Calculations on orthorhombic YLa2SbAs in Pmc2_1 with r²SCAN yield a volume per atom of 29.7 Å^3/atom.